{"compound": "AlGaN2", "space_group": "Cm", "method": "TASK", "calculated band gap [eV]": 4.0}
{"compound": "Mg3Se2Te", "space_group": "Cc, monoclinic", "system": "antimony incorporated on the tellurium sublattice (Sb_Te), 1 of 8 replaced", "method": "BEEF-vdW", "remark": "doubtful: it includes the strain energy of another functional's geometry", "substitution energy [eV]": 2.4}